Within DFT (r2SCAN), an O atom (bonded to 3 In and 1 Zn at 2.01 to 2.29 Å) in amorphous InGaZnO4 of low density (5.24 g/cm³) (defect-free, quenched sample 1) (remark: such values missed their lab check; a learned potential made the glass) is found to have an oxygen-17 quadrupolar coupling C_Q of 2.05 MHz and an EFG tensor asymmetry of 0.47.